DFT results

At the HISS level, V_O–2H complex near the interface of a-La₂O₃ on a-SiO₂ (1.8 Å into the a-La₂O₃ from interface 1) (remark: one site in one model; shallow levels aren't counted; the passivant doesn't stay bonded at the defect; the defect moves or rebonds away from this site; includes a wider rearrangement of the stack; a stable charge may be missing; its depth differs with its charge) shows a thermodynamically stable charge state with E_F at the valence band maximum of amorphous La₂O₃ of 4 e and an equilibrium defect charge in the n-type limit, E_F = E_C of amorphous La₂O₃ of 0.00 e.